## YScCu2O4 in P-3m1, (11-20) surface, 5.0 Å film
HISS results
conduction band minimum below the vacuum level: 1.44 eV